Calculated properties

crystal & case & theory & remark & result \\
\hline
fluorinated monoclinic HfO2(-111), with 18.3 F per nm² & C atom (bonded to 3 H and Si; one of 3 alike) of intact adsorbed SiMe3(OMe), coverage 0.76 per nm² & r2SCAN+rVV10 & the surface is metastable, as it has a lower form; a bond of the surface opens & d_C-H 1.09 Å; d_C-Si 1.85 Å; z − z(top heavy atom of the adsorbate-free surface) 2.2 Å \\
amorphous SiO2 with 4.1 Si-CH3 per nm² & surface C atom (bonded to 2 H, and to N of the adsorbate; 0.9 Å above the adsorbate-free surface's top heavy atom) beside reacted atomic N (turned into CH3N (with CH3 from the slab, on Si)), coverage 0.69 per nm² & r2SCAN+rVV10 & one small patch, and a learned potential made the glass; other products may be lower & d_C-H 1.08 Å; C(surface)-N(adsorbate) bond distance 1.39 Å \\
clean Pt(111) surface & C atom (in C4H10AlO; bonded to 3 H and Al) of the adsorbed product of the step AlMe2(OiPr) → AlMe(OiPr)* + Me*, coverage 0.94 × 10¹⁴ cm⁻² & r2SCAN+rVV10 & the program warned about the relaxation's electronic state; the product may have lower forms & d_C-H 1.09 Å; d_C-Al 1.95 Å; z − z(top heavy atom of the adsorbate-free surface) 3.6 Å \\